DFT results

Task: estimate the rev-vdW-DF2 result for the reaction MoCp(CO)2(NO)* → MoCp(CO)(NO)* + CO* on Mo(110) precovered with 4.6 NH per nm² (1.75 nm² cell).
Answer: transition-state Mo–C bond length for the bond being broken 2.68 Å, magnitude of the imaginary vibrational wavenumber at the saddle point, slab kept rigid 136 1/cm, Bader charge on the adsorbate in the transition state (net) -2.94 e and zero-point energy correction to the forward activation energy -0.03 eV